First-principles data

formula & symmetry & case & theory & remark & result & measured \\
\hline
zinc-blende TaC & - & (110) surface, 3.4 Å film & SevenNet-l3i5 (machine-learned potential) & - & specific surface energy 2.03 J m-2 & TaC (phase not stated): mean surface energy 1.29 J/m² (1373 K) \\
TiTaS2 & Imm2 & (100) surface, 9.8 Å film & PET-MAD-S 1.6 (machine-learned potential) & - & specific surface energy 1.48 J m-2 & - \\
Sr₂AuC & Cmcm & (001) surface, 12.5 Å film & GGA-PBE & - & near-Fermi-level density of states (DOS, window half-width ≈ 0.2 eV) 0.880 states/eV per atom & - \\
TaS₂ & R3̄m & two-dimensional structure, 1 layer & r2SCAN+rVV10 & - & near-Fermi-level density of states (DOS, window half-width ≈ 0.2 eV) 0.469 states/eV per atom & - \\
Al₃P₂As & C222 & neutral Al interstitial, 24-atom cell & GGA-PBE & - & calculated widest DOS gap near the Fermi level EF 0.508 eV; calculated energy separation between the highest filled and lowest empty states 0.000 eV & - \\
SnSiO4 & P-421m & neutral Si vacancy, 24-atom cell & DFT-LDA & - & total spin moment per cell 3.967 Bohr magnetons; highest spin moment of any atom 0.578 Bohr magnetons & - \\
AuAg & - & (112̄0)-cut slab, about 7 Å thick & GGA-PBEsol & - & work function 4.80 eV & - \\
pyrite-type PdSe₂ & - & (100) surface, 9.5 Å film & r²SCAN & - & near-Fermi-level density of states (DOS, window half-width ≈ 0.2 eV) 0.352 states/eV per atom & - \\
diamond cubic Si & - & neutral interstitial F, 32-atom cell, from the pure elements & SevenNet-l3i5 (machine-learned potential) & - & E_form -1.09 eV & - \\
L10 NiFe & - & (110) surface, 3.5 Å film & GGA-PBEsol & - & near-Fermi-level density of states (DOS, window half-width ≈ 0.2 eV) 0.987 states/eV per atom; degree of spin polarisation around EF -65.17 %; highest spin moment of any atom 2.835 Bohr magnetons & - \\
ordered W₀.₅Mo₀.₅Te₂ & Pmma & neutral Te-on-Mo antisite defect, 24-atom cell & DFT-LDA & doubtful & total spin moment per cell 0.196 Bohr magnetons; highest spin moment of any atom 0.092 Bohr magnetons & - \\
ordered Sc₀.₆In₀.₄N & C2/m & In-site Cd, 12.5% Cd & GGA-PBE & - & calculated widest DOS gap near the Fermi level EF 1.639 eV; calculated energy separation between the highest filled and lowest empty states 0.000 eV & - \\
ordered AlTe₀.₅Se₀.₂₅S₀.₂₅ & - & two-dimensional structure & r²SCAN & - & lattice parameter a 3.882 Å; mean nearest-neighbour distance 2.505 Å; thickness t measured between outermost atomic centres 5.012 Å; mean separation ⟨d⟩ between selenium and its 3 closest neighbors 2.509 Å; mean separation ⟨d⟩ between sulfur and its 3 closest neighbors 2.391 Å & - \\
TaVO₅ & P2₁/m & (010) surface, 5.6 Å film & GGA-PBEsol & - & calculated Eg^dir 2.281 eV & - \\
B1 ZrN & - & (001) surface, 11.5 Å film & PET-OMAD-S (machine-learned potential) & - & specific surface energy 1.45 J m-2 & - \\
Cd₆S₅Se & Cm & - & GGA-PBEsol & - & E_form -0.61 eV atom⁻¹ & - \\
MnBi₂Te₄ & R3̄m & two-dimensional structure, 2 layers & DFT-LDA & not the ground state & highest spin moment of any atom 4.588 Bohr magnetons & - \\
InGaO3 & R-3 & (0001) surface, 9.5 Å film & GGA-PBE & - & calculated Eg^dir 1.764 eV & bulk InGaO3 (β-Ga2O3 type, C2/m): band gap 3.3 eV (approximate) \\
Ag₂CuSn & Pmmn & (100) surface, 4.7 Å film & GGA-PBE & - & work function 4.41 eV & - \\
HfMoN2 & Pnnm & (100) surface, 7.5 Å film & GGA-PBEsol & - & work function 4.19 eV & - \\
InGaZnO₄ & R3m & neutral Zn vacancy defect, 28-atom cell, from the pure elements & PET-OMat-S (machine-learned potential) & - & E_form 5.77 eV & - \\
SnGe₂SeTe₂ & P3m1 & - & GGA-PBE & - & electron effective mass m* 0.29 m0 & - \\
SrCaPt₃O₈ & R3m & - & SevenNet-0 (machine-learned potential) & - & polycrystalline shear modulus in the Voigt-Reuss-Hill approximation 38.87 GPa; Hill Young's modulus EH 105.5 GPa; highest phonon frequency at q = 0 for the cell used in the calculation 582.3 1/cm; formation energy referenced to the R3̄m phases of Ca₂Pt₃O₈ and Sr₂Pt₃O₈ 3.581 meV atom⁻¹; polycrystalline Poisson's ratio ν (Hill average) 0.357; longitudinal wave velocity of the polycrystalline aggregate 4.802 km s⁻¹ & - \\
Mn3NiTe4 & P2/m & - & SevenNet-0 (machine-learned potential) & - & E_form -0.13 eV atom⁻¹ & - \\
TiSiO₄ & Cmmm & - & GGA-PBE & without LO-TO splitting & top zone-centre optical mode 828 1/cm & - \\
ordered Al₀.₅Ga₀.₅P & P4̄m2 & - & optB88-vdW & - & formation energy referenced to the F4̄3m phases of GaP and AlP 2.272 meV atom⁻¹ & - \\
ordered Hf₀.₅Zr₀.₅N & P6̄m2 & (112̄0) surface, 9.5 Å film & GGA-PBEsol & doubtful: it includes the strain energy of another functional's geometry & specific surface energy 2.80 J m-2 & - \\
α-SnO & P4/nmm & two-dimensional structure, 3 layers & PBE+D3 & - & ionization potential 4.29 eV & SnO (P4/nmm): ionisation energy 4.65 eV (film, p-type, measured in air, photoelectron spectroscopy in air) \\
LaAsO3 & P21/m & (001) surface, 18.2 Å film & GGA-PBE & - & ionization potential 5.02 eV & - \\
monoclinic CrCl₃ & - & two-dimensional structure, 2 layers & SCAN & - & CBM depth below vacuum 4.60 eV & - \\
tetragonal SrSnO3 & I4/mcm & - & GGA-PBE & - & E_form -2.21 eV atom⁻¹ & - \\
ordered Ga₀.₇₅Al₀.₂₅P₀.₇₅As₀.₂₅ & R3m & (112̄0) surface, 7.8 Å film & GGA-PBEsol & - & calculated band gap Eg 1.09 eV & - \\